Calculated properties

## In3AlNAs3 (P3m1), +1.2% biaxial strain in the (0001) plane
PET-OMat-S (machine-learned potential) results
strain energy: 2.580 meV/atom
mean in-plane stress (negative in compression): 1.381 GPa

## GaIn6N7 (R3, no. 146), +2.4% strain along [1-100], no Poisson relaxation
PBEsol results
strain energy: 5.885 meV/atom
σ_uniaxial (tensile > 0): 5.464 GPa

## Ag5F2O4P (Amm2, no. 38), ε_[100] = +1.5%, uniaxial
SOGGA results
strain energy: 0.577 meV/atom
σ_uniaxial (tensile > 0): 0.861 GPa

## cubic perovskite potassium niobate, ε_[001] = +1%, uniaxial
LDA results
strain energy: 1.598 meV/atom
σ_uniaxial (tensile > 0): 4.082 GPa